Calculated properties

## Sc4Pd2NiZn (space group R-3m), (11-20) surface, 9.2 Å film
optPBE-vdW results
work function: 3.64 eV

## YPd2Si(10-10) surface (space group P63/mmc), 11.0-Å-thick slab
r2SCAN+rVV10 results
work function: 3.49 eV

## CaPd2Zn2(100) surface (space group I4/mmm), 4.1-Å-thick slab
r²SCAN results
work function: 3.87 eV

## Mg2ScZn(100) surface (space group I4/mmm), 9.0-Å-thick slab
SOGGA results
work function: 3.65 eV

## Ta4NbIr5(110) surface (space group P4/mmm), 8.1-Å-thick slab
r²SCAN results
work function: 4.67 eV

## RhPd2In6(10-10) surface (space group P-3m1), 7.8-Å-thick slab
WC results
work function: 4.00 eV

## Au3Cu2, film, in (001) orientation,, ~13 Å thick ({111} of the parent tetragonal lattice), outermost Au replaced by Ag
GGA-PBEsol results
work function: 4.29 eV

## 9R Cu(10-11) surface, 10.8-Å-thick slab
rev-vdW-DF2 results
work function: 4.99 eV
experimental value: Cu (Fm-3m): work function = 4.7 eV (approximate value, photoelectric)

## Ni2AuIn2(100) surface (space group P4/mbm), 6.9-Å-thick slab
GGA-PBEsol results
remark: doubtful: the k-mesh, or the interpolation on it, may be too coarse
work function: 4.27 eV

## Sc3CoCu2(101) surface (space group P4/mmm), 9.0-Å-thick slab
GGA-PBEsol results
work function: 3.48 eV

## Y5GaAl4(101) surface (space group P4/mmm), 10.5-Å-thick slab
HSE06 results
work function: 3.39 eV

## La3B2N4, film, in (100) orientation,, thickness ~7 Å, Y replacing the outermost La atoms
HISS results
remark: doubtful: this k-mesh is coarse for a metal
work function: 3.17 eV

## LaCu2GaGe(100) surface (space group P4/nmm), 8.4-Å-thick slab
r²SCAN results
work function: 3.99 eV

## TiW4 (space group I4/m), (110) surface, 19.9 Å film
r2SCAN+rVV10 results
work function: 4.18 eV

## YAuAgIn, film, in (110) orientation,, thickness ~10 Å, Cu replacing the outermost Ag atoms
r²SCAN results
work function: 3.73 eV

## Ru2CoNi (space group P-6m2), (11-20) surface, 7.8 Å film
HSE06 results
remark: doubtful
work function: 4.14 eV

## WRu2Zn(110) surface (space group P4/mmm), 6.5-Å-thick slab
r2SCAN+D3(BJ)-ATM results
work function: 4.92 eV

## Hf3Zn2 (space group P4/mmm), (110) surface, 9.1 Å film
MVS results
work function: 4.35 eV

## SrRhNiGa2(100) surface (space group I-4m2), 8.2-Å-thick slab
GGA-PBEsol results
work function: 3.83 eV

## PtCu2(10-10) surface (space group P-3m1), 4.6-Å-thick slab
HSE12s results
remark: doubtful
work function: 5.01 eV

## Ti2Ta2Nb2C3(001) surface (space group C2/m), 21.7-Å-thick slab
r²SCAN results
work function: 4.51 eV

## Ca2Pd4InSn, film, in (10-10) orientation,, thickness t ≈ 8 Å
GGA-PBEsol results
work function: 3.56 eV

## MgAu2Ga (space group P63/mmc), (10-10) surface, 3.8 Å film
r2SCAN+SOC results
work function: 4.29 eV

## YZr3 (space group P63/mmc), (10-11) surface, 7.7 Å film
r²SCAN results
work function: 3.32 eV

## rock-salt GaN (space group Fm-3m), (110) surface, 7.5 Å film
optB88-vdW results
work function: 4.85 eV
experimental value: GaN (P63mc): work function = 4.1 eV

## TaCoCuAl(110) surface (space group F-43m), 10.5-Å-thick slab
HSE06 results
work function: 4.60 eV

## Nb2Cu3Al(10-10) surface (space group P63/mmc), 12.8-Å-thick slab
HSE12s results
work function: 3.74 eV

## Ce4N2Se3, film, in (110) orientation,, thickness ~8 Å, S replacing the outermost Se atoms
GGA-PBEsol results
work function: 2.89 eV

## TaAuAg, film, in (110) orientation,, thickness t ≈ 8 Å
MS-PBEl results
work function: 4.36 eV

## ZrTa2Nb3(110) surface (space group P4/mmm), 7.0-Å-thick slab
r²SCAN results
work function: 4.65 eV

## UAs2(010) surface (space group Pnma), 7.6-Å-thick slab
LDA results
work function: 4.23 eV

## α-LiBi(110) surface, 21.3-Å-thick slab
r2SCAN+SOC results
work function: 3.69 eV